Simulation summary

a Si dangling bond (backed by two Ge and one O) with added F near the interface of HfO2/SiO2 on Si0.75Ge0.25(001) strained to Si, 0.4 Å into the Si0.75Ge0.25 from interface 4, the lower (001) face of Si0.75Ge0.25 against SiO2; HISS (remark: one site in one model; shallow levels aren't counted; a lower structure may be missing); charge state stable throughout the band gap of Si<sub>0.75</sub>Ge<sub>0.25</sub> 0.00 e
O vacancy near the SiO<sub>2</sub>/strained-Si<sub>0.75</sub>Ge<sub>0.25</sub>(110) interface, strain set by Si, within a-SiO<sub>2</sub>, 4.7 Å beyond interface 2, first shell of 2 Si; HSE06 (remark: one site in one model; shallow levels aren't counted); charge state stable throughout the band gap of Si<sub>0.75</sub>Ge<sub>0.25</sub> 0.00 e